When MoO2Cl2 adsorbed on a full inhibitor layer of bis(dimethylamino)dimethylsilane (bound by SiMe2(NMe2)2 + H* → SiC4H12N* + C2H7N; 0.7 per nm²) on methylated amorphous SiO2 with 2.8 Si-CH3/nm² and 1.4 OH/nm² (model of SiOCH) (1.45 nm² cell) is calculated with transition-state theory on HSE06-D3(BJ)//r²SCAN+rVV10 (remark: not checked against measurements; one patch of a glass that a learned potential made; the slab may have a lower form; with estimated vibrations), the decadic logarithm of the molecular desorption rate constant in s⁻¹ at 250 °C is 11.3, the decadic logarithm of the molecular desorption rate constant in s⁻¹ at 400 °C is 12.5 and the decadic logarithm of the molecular desorption rate constant in s⁻¹ at 550 °C is 13.2.
We ran transition-state theory on HSE06-D3(BJ)//r²SCAN+rVV10 on H2 adsorbed on a full inhibitor layer of bis(dimethylamino)dimethylsilane (bound by SiMe2(NMe2)2 + H* → SiC4H12N* + C2H7N; 2.0 per nm²) on β-phase Si3N4(0001) covered by 6.0 OH and 6.0 NH per nm² (1.50 nm² cell) (remark: r2SCAN+rVV10 missed its lab check on layers' densities and losses; the slab has a lower form) and found that its decadic logarithm of the molecular desorption rate constant in s⁻¹ at 150 °C is 11.4, its decadic logarithm of the molecular desorption rate constant in s⁻¹ at 250 °C is 11.3, its decadic logarithm of the molecular desorption rate constant in s⁻¹ at 350 °C is 11.2 and its decadic logarithm of the molecular desorption rate constant in s⁻¹ at 450 °C is 11.1.
We ran transition-state theory on r²SCAN+rVV10 on tetrakis(dimethylamido)hafnium adsorbed on a full inhibitor layer of ethanol (bound by EtOH → C2H5O* + ½ H2; 4.7 per nm²), less one molecule per cell, on bare Cu(111) (1.48 nm² cell) (remark: not checked against measurements; the inhibitors move aside, over an unknown barrier; with estimated vibrations) and found that its decadic logarithm of the molecular desorption rate constant in s⁻¹ at 150 °C is 11.8.
When (dimethylamino)trimethylsilane adsorbed on Si(100)-(2×1), with one Cl on each dimer atom (1.18 nm² cell) is calculated with transition-state theory on HSE06-D3(BJ)//r²SCAN+rVV10 (remark: not checked against measurements), the decadic logarithm of the molecular desorption rate constant in s⁻¹ at 150 °C is 12.3.
We ran transition-state theory on optB88-vdW//r²SCAN+rVV10 on trichloro(cyclopentadienyl)hafnium adsorbed on a full inhibitor layer of acetylacetone (enol) (bound by Hacac → C5H7O2* + ½ H2; 2.7 per nm²) on bare W(110) surface (1.48 nm² cell) (remark: not checked against measurements; with estimated vibrations) and found that its decadic logarithm of the molecular desorption rate constant in s⁻¹ at 150 °C is 11.2 and its decadic logarithm of the molecular desorption rate constant in s⁻¹ at 250 °C is 12.4.
When tetrakis(dimethylamido)hafnium adsorbed on a full inhibitor layer of methoxytrimethylsilane (bound by SiMe3(OMe) → SiC4H11O* + ½ H2; 2.5 per nm²) on bare Ru(0001) surface (1.57 nm² cell) is calculated with transition-state theory on r²SCAN+rVV10 (remark: not checked against measurements; with estimated vibrations), the decadic logarithm of the molecular desorption rate constant in s⁻¹ at 150 °C is 11.6.
When a full inhibitor layer of butylphosphonic acid (bound by BuPO3H2 → BuPO3H2*) on O-terminated TiN(111) with 1 ML O on the sites of the next N layer and H on 1/3 of the O atoms (1.62 nm² cell, 4.9 molecules per nm²) is calculated with transition-state theory on optB88-vdW//r²SCAN+rVV10 (remark: r2SCAN+rVV10 missed its lab check on layers' densities and losses), the decadic logarithm of the molecular desorption rate constant in s⁻¹ at 150 °C is -1.5, the decadic logarithm of the molecular desorption rate constant in s⁻¹ at 250 °C is 2.6, the decadic logarithm of the molecular desorption rate constant in s⁻¹ at 350 °C is 5.3 and the decadic logarithm of the molecular desorption rate constant in s⁻¹ at 450 °C is 7.3.
We ran transition-state theory on ωB97M-V//r²SCAN+rVV10 on Mo(CO)6 adsorbed on Si0.5Ge0.5(100)-(2×1), with one H on each dimer atom (1.22 nm² cell) (remark: not checked against measurements; one random arrangement of the alloy) and found that its decadic logarithm of the molecular desorption rate constant in s⁻¹ at 150 °C is 11.7 and its decadic logarithm of the molecular desorption rate constant in s⁻¹ at 250 °C is 12.7.
When MoCl5 adsorbed on a full inhibitor layer of butylphosphonic acid (bound by BuPO3H2 + OH* → PC4H10O3* + H2O; 5.4 per nm²) on a-Al2O3 (7.2 OH/nm²) (1.11 nm² cell) is calculated with transition-state theory on optB88-vdW//r²SCAN+rVV10 (remark: not checked against measurements; one patch of a glass that a learned potential made; the reference layer relaxed to a lower form; the slab has a lower form; with estimated vibrations), the decadic logarithm of the molecular desorption rate constant in s⁻¹ at 250 °C is 11.2, the decadic logarithm of the molecular desorption rate constant in s⁻¹ at 400 °C is 12.5 and the decadic logarithm of the molecular desorption rate constant in s⁻¹ at 550 °C is 13.2.
We ran transition-state theory on optB88-vdW//r²SCAN+rVV10 on tricarbonyl(trimethylenemethane)ruthenium adsorbed on a full inhibitor layer of aniline (bound by aniline → C6H6N* + H*; 4.5 per nm²) on clean TiSi2(001) with the C54 structure (1.57 nm² cell) (remark: not checked against measurements; the slab has a lower form; with estimated vibrations) and found that its decadic logarithm of the molecular desorption rate constant in s⁻¹ at 150 °C is 12.6.
We ran transition-state theory on optB88-vdW//r²SCAN+rVV10 on tricarbonyl(cycloheptatriene)molybdenum adsorbed on a full inhibitor layer of butylphosphonic acid (bound by BuPO3H2 → PC4H10O3* + ½ H2; 5.9 per nm²), less one molecule per cell, on bare Mo(110) surface (1.54 nm² cell) (remark: not checked against measurements; the reference layer relaxed to a lower form; with estimated vibrations) and found that its decadic logarithm of the molecular desorption rate constant in s⁻¹ at 150 °C is 10.3, its decadic logarithm of the molecular desorption rate constant in s⁻¹ at 250 °C is 11.8 and its decadic logarithm of the molecular desorption rate constant in s⁻¹ at 350 °C is 12.7.
We ran transition-state theory on rev-vdW-DF2//r²SCAN+rVV10 on tetrakis(dimethylamido)hafnium adsorbed on a full inhibitor layer of butylphosphonic acid (bound by BuPO3H2 + OH* → PC4H10O3* + H2O; 3.3 per nm²) on a-HfO2 (6.7 OH/nm²) (1.19 nm² cell) (remark: not checked against measurements; one patch of a glass that a learned potential made; with estimated vibrations) and found that its decadic logarithm of the molecular desorption rate constant in s⁻¹ at 150 °C is 12.2.
When tricarbonyl(trimethylenemethane)ruthenium adsorbed on a full inhibitor layer of (dimethylamino)trimethylsilane (bound by SiMe3(NMe2) + H* → SiC3H9* + C2H7N; 3.9 per nm²) on a-Ta2O5 (4.7 OH/nm²) (1.27 nm² cell) is calculated with transition-state theory on r²SCAN+rVV10 (remark: not checked against measurements; one patch of a glass that a learned potential made; the slab has a lower form; with estimated vibrations), the decadic logarithm of the molecular desorption rate constant in s⁻¹ at 150 °C is 12.5.
When H2 adsorbed on (0001)-oriented AlN (uppermost Al sites ¾ NH2, ¼ NH3) with N-bound MoF5 left by HF elimination between MoF6 and a surface N-H group (1.00 nm² cell) is calculated with transition-state theory on r²SCAN+rVV10 (remark: not checked against measurements; the polar slab has an unscreened field; the precursor's own reaction is doubtful; the reference surface relaxed to a lower form), the decadic logarithm of the molecular desorption rate constant in s⁻¹ at 350 °C is 13.1 and the decadic logarithm of the molecular desorption rate constant in s⁻¹ at 450 °C is 13.1.
We ran transition-state theory on optB88-vdW//r²SCAN+rVV10 on HfCl4 adsorbed on a full inhibitor layer of butanethiol (bound by BuSH + OH* → C4H9S* + H2O; 5.6 per nm²), less one molecule per cell, on OH-covered Cu2O(100) (5.6 bridging OH per nm²), a model for native Cu oxide (1.43 nm² cell) (remark: not checked against measurements; with estimated vibrations) and found that its decadic logarithm of the molecular desorption rate constant in s⁻¹ at 150 °C is 11.2, its decadic logarithm of the molecular desorption rate constant in s⁻¹ at 250 °C is 12.3 and its decadic logarithm of the molecular desorption rate constant in s⁻¹ at 350 °C is 12.9.
We ran transition-state theory on optB88-vdW//r²SCAN+rVV10 on SiH2Cl2 adsorbed on Ge(100)-(2×1):H with one H per dimer atom (1.28 nm² cell) (remark: not checked against measurements) and found that its decadic logarithm of the molecular desorption rate constant in s⁻¹ at 150 °C is 12.5.